compound  symmetry  case  theory  magnetic moment of Ge [μB]  relaxation volume [Å³]  shortest Ge-V distance [Å]  shortest Ge-Al distance [Å]
V₂AlC (vanadium aluminium carbide)  P6₃/mmc  Al-site Ge  r2SCAN  0  -1.1  2.70  2.92